First-principles data

According to LDA, Ga4AlP2Bi3 (R3m, no. 160) has a density of states within about 0.2 eV of the Fermi level of 0.090 states/eV per atom.